Calculated properties

Crystal	Space group	System	Functional	Lowest zone-center optical phonon frequency (negative if imaginary) [cm⁻¹]
Ti6CrCo5	Cmmm, #65	-	MACE-MPA-0 (machine-learned potential)	121.9
NiPtCuAl3	Pmm2	-	PET-OMat-S (machine-learned potential)	-105.9
La2PdNiBi2	P-6m2	-	PET-OMat-S (machine-learned potential)	-49.43
HfIrIn5	P4/mmm, #123	-	PET-MAD-S 1.6 (machine-learned potential)	70.11
Ni2Cu2Sn3	Amm2, #38	-	PET-OMat-S (machine-learned potential)	52.39
Pt2CoAl3	P4/mmm	-	PBEsol	52.83
C10H4Br2N4S4	P21/c	at 4 GPa	r²SCAN+D3(BJ)	41.88
Mg2Cd2ZnTe5	Cm	-	MACE-MPA-0 (machine-learned potential)	32.25